First-principles data

compound; case; theory; remark; result
perovskite SrTiO3 with 6 Sr replaced by Ba and 6 Ti by Zr in a supercell of 8 formula units; Cm (No. 8), single SQS cell at zero stress, a ≤ b ≤ c in the pseudocubic setting; PBEsol on r²SCAN+rVV10 geometries; not checked against measurements; "avg. Sr Born effective charge (BEC, aa component) 2.62 e; average Sr Born charge Z* parallel to b 2.62 e; average Born effective charge of Sr along the c axis 2.55 e; avg. Ba Born effective charge (BEC, aa component) 2.74 e; average Ba Born charge Z* parallel to b 2.74 e; average Born effective charge of Ba along the c axis 2.74 e"
bulk AlP (F-43m) in which C substitutes for 6.25% of the Al (N_C = 1.5×10²¹ cm⁻³); periodic charge-neutral doping, pristine r2SCAN lattice constants, SOC not included; HSE06 on r²SCAN geometries; "not checked against measurements; other states lie between the host-like edges"; "calculated bandgap shift upon doping, measured between the host-like band edges -0.057 eV; calculated HOMO–LUMO gap of the doped supercell over the sampled k-points 0.232 eV"
hexagonal BN; Be–N complex (Be_B–N_B), at the measured lattice, charge 0, spin 1/2, about Cs symmetry, nucleus: B with 3 N at 1.43 to 1.48 Å, 2.47 Å from the atom with the most spin; HSE; in a test radical the isotropic part was over 25% off the all-electron value; "A(¹¹B) principal value (smallest in magnitude) -1.66 MHz; principal ¹¹B hyperfine coupling constant with the second-largest absolute value -3.48 MHz; largest-magnitude principal value of the ¹¹B hyperfine tensor -4.02 MHz; part of the ¹¹B hyperfine constant a_iso due to core-electron spin polarization -0.23 MHz"
InGaZnO4 quenched into the amorphous state at 270 K ps⁻¹; "Ga atom (bonded to 4 O; 2.90 Å from the defect) at an O vacancy with one H 2.7 Å away (charge -1; as H on metal; the missing O was bonded to 1 In, 1 Ga and 1 Zn; the metals nearest to the vacant site are In at 1.3 Å, Ga at 1.6 Å, Zn at 2.7 Å, In at 3.1 Å and Ga at 3.4 Å)"; r²SCAN; "such values missed their lab check; a learned potential made the glass; metals trap two of the electrons, and in HSE06 such forms are almost never as stable as charge +1; the sign means little, as η is near 1"; "C_Q(⁷¹Ga) -19.7 MHz; EFG asymmetry parameter η 0.94"